formula & symmetry & case & method & result \\
\hline
t-ZrO2 & - & Sc-for-Zr substitution, 1 in 8 & DFT-PBE & ΔE_sub 2.66 eV \\
MgGeP2 & I-42d & Al substituting for Ge, 1 in 8 & DFT-PBEsol & ΔE_sub 0.08 eV \\
CdCl2-type CoCl2 & R-3m & sheet, 1 layer & rev-vdW-DF2 & mean nearest-neighbor separation 2.415 Å; vertical height h between the lowest and highest atoms 2.689 Å; lattice parameter a 3.475 Å \\
tetragonal CuO & P4_2/mmc & (101) face, 10.1 Å film & DFT-PBEsol & mean nearest-neighbor separation 1.874 Å; geometric slab thickness excluding atomic radii 8.585 Å; closest atom–atom distance 1.822 Å \\